HCl adsorbed on OH-terminated amorphous HfO2 (6.7 OH nm⁻²), undissociated, 0.84 molecules/nm²
functional: r2SCAN+rVV10
remark: not checked against measurements; one small patch, and a learned potential made the glass; at best metastable, as a reacted form is lower in r2SCAN+rVV10
adsorbate binding energy E_b (more negative = stronger binding): -0.58 eV

Ta(NMe2)5 adsorbed on Si(100)-(2×1), with one F on each dimer atom, coverage 0.85 per nm², intact
functional: rev-vdW-DF2//r2SCAN+rVV10
remark: not checked against measurements; at best metastable, as a reacted form is lower in r2SCAN+rVV10
adsorbate binding energy E_b (more negative = stronger binding): -0.80 eV

SF6 adsorbed on a free monolayer of WSe2, coverage 0.66 per nm², intact
functional: RPBE-D3//r2SCAN+rVV10
remark: not checked against measurements
adsorbate binding energy E_b (more negative = stronger binding): -0.22 eV

Zr(NMe2)4 adsorbed on amorphous SiO2 with 4.1 OH per nm², coverage 0.69 per nm², intact
functional: r2SCAN+rVV10
remark: this method missed its lab check; one small patch, and a learned potential made the glass; the surface is metastable, as it has a lower form; at best metastable, as a reacted form is lower in r2SCAN+rVV10
adsorbate binding energy E_b (more negative = stronger binding): -1.13 eV

SiF4 adsorbed on Ru(0001), with a full layer of H in fcc hollows, coverage 0.99 per nm², intact
functional: r2SCAN+rVV10
remark: not checked against measurements
adsorbate binding energy E_b (more negative = stronger binding): -0.28 eV

O2 adsorbed on fluorinated anatase TiO2(101), with 5.2 terminal F and 5.2 bridging F per nm², coverage 0.86 per nm², intact
functional: ωB97M-V//r2SCAN+rVV10
remark: not checked against measurements
adsorbate binding energy E_b (more negative = stronger binding): -0.13 eV

HCl/CoSi2(111) adsorption system, bare substrate with Si-Co-Si trilayer termination, undissociated, 0.91 molecules/nm²
functional: rev-vdW-DF2
remark: not checked against measurements
adsorbate binding energy E_b (more negative = stronger binding): -0.21 eV

Ni(iPr-dad)2 adsorbed on Al/Ni-terminated NiAl(110), iPr-dad: 1,4-diisopropyl-1,4-diazabutadiene
functional: r2SCAN+rVV10//rev-vdW-DF2
remark: the same calculation in rev-vdW-DF2 missed its lab check
adsorption energy ΔE_ads (exothermic negative): -1.22 eV
formation energy relative to Ni(s), CH4(g), NH3(g) and H2(g): 16.66 eV

hexafluoroacetylacetone (enol) adsorbed on hydroxylated hexagonal La2O3(0001), with 10.0 OH per nm², undissociated, 0.83 molecules/nm²
functional: ωB97M-V//r2SCAN+rVV10
remark: not checked against measurements; one of several forms of this termination; the surface is metastable, as it has a lower form; a bond of the surface opens
adsorbate binding energy E_b (more negative = stronger binding): -2.05 eV

NMe3 adsorbed on a free monolayer of MoS2, undissociated, 0.72 molecules/nm²
functional: ωB97M-V//r2SCAN+rVV10
remark: not checked against measurements
adsorbate binding energy E_b (more negative = stronger binding): -0.55 eV

AlMe2Cl adsorbed on β-Si3N4(0001) with 6.0 NH2 and 6.0 NH per nm², undissociated, 0.67 molecules/nm²
functional: RPBE-D3//r2SCAN+rVV10
remark: not checked against measurements; counts from the monomer, though the vapour can be largely dimers
adsorbate binding energy E_b (more negative = stronger binding): -1.65 eV

H2S adsorbed on bare In0.5Ga0.5As(110), coverage 0.69 per nm², intact
functional: HSE06-D3//r2SCAN+rVV10
remark: the same calculation in r2SCAN+rVV10 missed its lab check; the alloy is an ordered stand-in
adsorbate binding energy E_b (more negative = stronger binding): -0.92 eV